Sr4Ir6O19 (space group I23, no. 197); r2SCAN; bulk elastic modulus 112 GPa